Computed values

With r²SCAN+rVV10, we obtain for ScBr3 (R-3c) (temperature: 300) a largest eigenvalue of κ_lat (r2SCAN, phonon BTE, T = 300 K) of 3.06 W m⁻¹ K⁻¹, a directionally averaged lattice thermal conductivity κl at 300 K for a monoisotopic composition (Peierls–Boltzmann equation, r2SCAN) of 2.47 W m⁻¹ K⁻¹, a proportion of heat-carrying phonon scattering due to four-phonon interactions in an r2SCAN BTE calculation at 300 K of 11.6 %, a κ-weighted median phonon MFP (r2SCAN, BTE, 300 K) of 12.0 nm, a κph,a (300 K, r2SCAN BTE) of 2.16 W m⁻¹ K⁻¹ and a component of the lattice thermal conductivity tensor along b at 300 K (DFT-r2SCAN, BTE) of 2.16 W m⁻¹ K⁻¹.